Simulation summary

optB88-vdW predicts that B3N2P (space group I-4m2) (remark: doubtful) has a directional harmonic mean hole mass ⟨1/mh*⟩⁻¹ of 0.305 mₑ. LAK predicts that aluminum nitride (AlN) (under biaxial strain of +2% in the (0001) plane) has a directional harmonic mean hole mass ⟨1/mh*⟩⁻¹ of 0.696 mₑ, an elastic strain energy of 12.05 meV per atom and a mean in-plane stress (negative in compression) of 9.252 GPa.